Simulation summary

cubic SrTiO3 [Pm-3m], vanadium (V, which isn't a vacancy) on Ti's site
functional: DD-RSH-CAM
remark: this charge state isn't settled
distance from the V atom to its nearest neighbour, O (charge -3): 1.99 Å
displacement of the V atom from the lattice site (charge -3): 0.01 Å

WO$_{3}$ [P2$_{1}$/c], vanadium on the W site
functional: r²SCAN
remark: this charge state isn't settled
distance from the V atom to its nearest neighbour, O (charge +3): 1.66 Å
displacement of the V atom from the lattice site (charge +3): 0.70 Å
distance from the V atom to its nearest neighbour, O (charge +2): 1.67 Å
displacement of the V atom from the lattice site (charge +2): 0.55 Å
distance from the V atom to its nearest neighbour, O (charge -1): 1.66 Å
displacement of the V atom from the lattice site (charge -1): 0.19 Å